First-principles data

At the PBEsol level, the band of the antisymmetric C-H stretch of CH3 bonded to C (4 modes per cell) at the reacting site after the step ZnEt* → Zn* + Et* (earlier: ZnEt2 dissociates at its bond to Et) on pristine Ir(111) (in-plane cell area of 1.0 nm²) (remark: the product may have lower forms) shows a mean bond length ⟨r⟩ of the stretching bonds of 1.111 Å.
At the PBEsol level, the band of the antisymmetric N-H stretch of weakly hydrogen-bonded NH2 bonded to Hf and Si (one mode per cell) at the reacting site after the step N-H* + HfCl4 → N-HfCl3* + HCl on SiO2(101) (α-cristobalite, 4.9 NH2/nm²) (in-plane cell area of 1.6 nm²) (remark: one of several forms of this termination; the product may have lower forms) shows a mean bond length ⟨r⟩ of the stretching bonds of 1.030 Å.
At the rev-vdW-DF2 level, the band of the antisymmetric N-C stretch of CH3 bonded to N (3 modes per cell) at the reacting site after the step O-H* + Hf(NMe2)4 → O-Hf(NMe2)3* + HNMe2 on Si0.5Ge0.5(100), with OH on each dimer's Si and H on its Ge, on alternate sides of the row (1.2 nm² cell) (remark: one random arrangement of the alloy; the product may have lower forms) shows a mean bond length ⟨r⟩ of the stretching bonds of 1.452 Å.
At the rev-vdW-DF2 level, the band of the O-H stretch of OH bonded to three La (the higher in wavenumber of 2 such; one mode per cell) at the reacting site before the step O-H* + O-HfCl3* → (O)2HfCl2* + HCl (earlier: HfCl4 binds at O-H and loses Cl as HCl) on hydroxylated hexagonal La2O3(0001), with 10.0 OH per nm² (1.2 nm² cell) (remark: one of several forms of this termination) shows a mean bond length ⟨r⟩ of the stretching bonds of 0.972 Å.
At the r²SCAN+rVV10 level, the band of the symmetric C-H stretch of CH3 bonded to O (2 modes per cell) at the reacting site after the step Si-H* + SiPh(OMe)3 → Si-SiPh(OMe)2* + MeOH on hydrogen-terminated silicon (100)-(2×1) with one hydrogen atom at each end of every dimer (in-plane cell area of 1.2 nm²) (remark: the product may have lower forms) shows a mean bond length ⟨r⟩ of the stretching bonds of 1.096 Å and a bond-parallel Cartesian force constant k∥ between the two bonded atoms of 28.8 eV/Å².
At the r²SCAN+rVV10 level, the band of the C-H stretch of CH3 bonded to two Mo and Pt (the highest in wavenumber of 3 such; one mode per cell) at the reacting site after the step Pt(MeCp)Me3 → Pt(MeCp)Me2* + Me* on pristine Mo(110) (in-plane cell area of 1.1 nm²) (remark: other bonds also changed, which the equation doesn't show; the product may have lower forms) shows a mean bond length ⟨r⟩ of the stretching bonds of 1.096 Å and a bond-parallel Cartesian force constant k∥ between the two bonded atoms of 29.8 eV/Å².
According to r²SCAN+rVV10, the band of the Hf-Cl stretch of Cl bonded to Hf (mixed with the motion of the slab's own bonds; 2 modes per cell) at the reacting site before the step HfCl3* → HfCl2* + Cl* (earlier: HfCl4 dissociates at its bond to Cl) on α-Al2O3(0001) surface without adsorbates (in-plane cell area of 1.4 nm²) (remark: other bonds also changed, which the equation doesn't show) has a mean bond length ⟨r⟩ of the stretching bonds of 2.319 Å and a bond-parallel Cartesian force constant k∥ between the two bonded atoms of 14.4 eV/Å².
According to PBEsol, the band of the Hf-O stretch of O bonded to Hf and Ta (mixed with the antisymmetric Hf-O stretch of O bonded to three Hf and Ta; one mode per cell) at the reacting site after the step O-H* + TaCl5 → O-TaCl4* + HCl on hydroxylated monoclinic HfO2(-111), with 2.3 terminal OH and 2.3 bridging OH per nm² (1.3 nm² cell) (remark: the product may have lower forms) has a mean bond length ⟨r⟩ of the stretching bonds of 2.103 Å.
At the r²SCAN+rVV10 level, the band of the W-O stretch of O bonded to Ga and W (mixed with the Ga-O stretch of O bonded to Ga and W; one mode per cell) at the reacting site after the step O-WF5* + H2O → O-WF4(OH)* + HF (earlier: WF6 binds at O-H and loses F as HF) on amorphous InGaZnO4 with 6.9 OH/nm² (in-plane cell area of 1.2 nm²) (remark: one small patch, and a learned potential made the glass; the product may have lower forms) shows a mean bond length ⟨r⟩ of the stretching bonds of 1.801 Å, a bond-parallel Cartesian force constant k∥ between the two bonded atoms of 28.7 eV/Å² and a participation of the named motion in the band of 73 %.
At the rev-vdW-DF2 level, the band of the symmetric N-H stretch of hydrogen-bonded NH2 bonded to Si (one mode per cell) at the reacting site after the step N-H* + HfCl4 → N-HfCl3* + HCl on Si3N4 (amorphous, surface NH2: 4.3 nm⁻², surface NH: 4.3 nm⁻²) (in-plane cell area of 1.2 nm²) (remark: one small patch, and a learned potential made the glass; the product may have lower forms) shows a mean bond length ⟨r⟩ of the stretching bonds of 1.021 Å.